* amorphous Al2O3 with 7.2 F atoms/nm², C atom (bonded to 3 H and C; one of 2 alike) of intact adsorbed AlMe2(OiPr), coverage = 0.90/nm2: r2SCAN on r2SCAN+rVV10 geometries (remark: one small patch, and a learned potential made the glass; the surface is metastable, as it has a lower form; a bond of the surface opens) Bader charge of C (ground state) 0.07 e, Bader charge of C (with the core hole, counting its charge) -1.08 e, adsorbate's gain of Bader electrons with the core hole (which overstates the charge transfer) 0.06, range of the initial-state C 1s shifts over the like atoms (highest less lowest) 0.27 eV
* clean (100) facet of the cubic polymorph of TaN (distorted structure), C atom (bonded to 3 H and C) of intact adsorbed Pt(MeCp)Me3, coverage = 0.65/nm2: r2SCAN on r2SCAN+rVV10 geometries (remark: the thin slab distorts; the surface is metastable, as it has a lower form; partly dissociated, with a bond stretched by over 18%; the hole is probably overscreened in this small cell) Bader charge of C (with the core hole, counting its charge) -1.13 e, adsorbate's gain of Bader electrons with the core hole (which overstates the charge transfer) 0.43
* SiO2(101) (α-cristobalite, single SiOH: 4.9 nm⁻²), C atom (in C8H17FeN2; bonded to 2 N and C) of the adsorbed product of the step O-H* + Fe(iPr-amd)2 → O-Fe(iPr-amd)* + HiPr-amd (iPr-amd = N,N'-diisopropylacetamidinato), coverage = 0.61/nm2: r2SCAN on r2SCAN+rVV10 geometries (remark: the product may have lower forms) Bader charge of C (ground state) 1.18 e
* bare monoclinic HfO2(001), C atom (bonded to H and 3 F) of intact adsorbed CHF3, coverage 0.95 per nm²: r2SCAN on r2SCAN+rVV10 geometries (remark: the surface is metastable, as it has a lower form; a bond of the surface opens; less sure, as electrons probably drifted into a level that the hole pulls down) Bader charge of C (with the core hole, counting its charge) 0.85 e, adsorbate's gain of Bader electrons with the core hole (which overstates the charge transfer) 0.20
* p(2×1)-O/W(110) (0.5 ML, threefold hollow), C atom (in C2H5; bonded to 2 H and C, and to 2 W of the surface) of the adsorbed product of the step ZnEt2 → ZnEt* + Et*, coverage = 0.88/nm2: r2SCAN on r2SCAN+rVV10 geometries (remark: the product may have lower forms) Bader charge of C (ground state) -0.43 e, Bader charge of C (with the core hole, counting its charge) -1.19 e, adsorbate's gain of Bader electrons with the core hole (which overstates the charge transfer) 0.60
* clean Co(0001), C atom (bonded to 3 H and S) of intact adsorbed MeSO3H, coverage = 1.19/nm2: r2SCAN on r2SCAN+rVV10 geometries (remark: at best metastable, as a reacted form is lower) Bader charge of C (ground state) -0.22 e, Bader charge of C (with the core hole, counting its charge) -1.20 e, adsorbate's gain of Bader electrons with the core hole (which overstates the charge transfer) 0.35
* clean Mo(110), C atom (bonded to 3 F, and to Mo of the surface) of intact adsorbed CF3, coverage = 0.89/nm2: r2SCAN on r2SCAN+rVV10 geometries Bader charge of C (ground state) 1.30 e, Bader charge of C (with the core hole, counting its charge) 0.65 e, adsorbate's gain of Bader electrons with the core hole (which overstates the charge transfer) 0.68
* bare Cu(111), C atom (bonded to 3 H and C; 6.6 Å above the adsorbate-free surface's top heavy atom) of intact adsorbed Si(OEt)4, coverage 0.67 per nm²: r2SCAN on r2SCAN+rVV10 geometries Bader charge of C (ground state) 0.06 e
* Si0.5Ge0.5(100) surface with OH bound to the Si atom and H to the Ge atom of each dimer, on alternating sides of the row, C atom (in C4F6; bonded to F and 2 C, and to Ge of the surface) of reacted hexafluorobutadiene (inserted into a surface Ge-Si bond), coverage = 0.82/nm2: r2SCAN on r2SCAN+rVV10 geometries (remark: one random arrangement of the alloy; other products may be lower) Bader charge of C (ground state) 0.35 e, Bader charge of C (with the core hole, counting its charge) -0.48 e, adsorbate's gain of Bader electrons with the core hole (which overstates the charge transfer) 0.50
* hydroxylated w-ZnO(10-10), 3.0 OH_t + 3.0 OH_b + 3.0 H2O per nm², C atom (in C9H24HfN3; bonded to 3 H and N; 1.7 Å above the adsorbate-free surface's top heavy atom; one of 2 alike) of the adsorbed product of the step O-H* + Hf(NEtMe)4 → O-Hf(NEtMe)3* + HNEtMe, coverage = 0.75/nm2: r2SCAN on r2SCAN+rVV10 geometries (remark: the product may have lower forms) Bader charge of C (ground state) 0.38 e, Bader charge of C (with the core hole, counting its charge) -0.75 e, adsorbate's gain of Bader electrons with the core hole (which overstates the charge transfer) 0.09, range of the initial-state C 1s shifts over the like atoms (highest less lowest) 0.05 eV
* clean (10-10) surface of AlN, C atom (in C6O5W; bonded to W, and to N of the surface) of reacted W(CO)6 (split into C6O5W (on Al and N) and O (on Al)), coverage = 1.08/nm2: r2SCAN on r2SCAN+rVV10 geometries (remark: other products may be lower; less sure, as electrons probably drifted into a level that the hole pulls down) Bader charge of C (with the core hole, counting its charge) -0.34 e, adsorbate's gain of Bader electrons with the core hole (which overstates the charge transfer) 1.47
* non-crystalline Ta2O5 carrying 4.7 OH per nm² of surface, C atom (in C6H18N3Ta; bonded to 3 H and N; one of 6 alike) of the adsorbed product of the step O-H* + O-Ta(NMe2)4* → (O)2Ta(NMe2)3* + HNMe2 (earlier: Ta(NMe2)5 binds at O-H and loses NMe2 as HNMe2), coverage = 0.79/nm2: r2SCAN on r2SCAN+rVV10 geometries (remark: one small patch, and a learned potential made the glass; the surface is metastable, as it has a lower form; the product may have lower forms) Bader charge of C (ground state) 0.34 e, Bader charge of C (with the core hole, counting its charge) -0.72 e, adsorbate's gain of Bader electrons with the core hole (which overstates the charge transfer) 0.11, range of the initial-state C 1s shifts over the like atoms (highest less lowest) 0.76 eV